Formula	Symmetry	Functional	Remark	Result
Ba2Sr2AsSbBr2	P2/m	r2SCAN	doubtful	mean high-frequency relative permittivity 5.451; static refractive index n(0) averaged over directions 2.335
LiMgLaPd₂	No. 119	HSE06	-	near-Fermi-level density of states (DOS, window half-width ≈ 0.2 eV) 0.447 states/eV per atom